Task: estimate the DFT-LDA result for In4GaAsSb4 in R-3m, No. 166 (pressurized to 0.5 GPa).
Answer: V/N 25 Å³/atom

Q: What does DFT (PBE) give for L12 Ni3Ge in Pm-3m?
A: The ħω_p (directional average) is 1.712 eV, the directionally averaged resistivity–mean free path product is 26.56 10⁻¹⁶ Ω m², the Voigt-Reuss-Hill Poisson ratio ν_VRH is 0.302, the polycrystalline P-wave velocity is 5.806 km s⁻¹, the speed of sound (shear waves, polycrystal) is 3.089 km s⁻¹ and the θD^el is 455.8 K.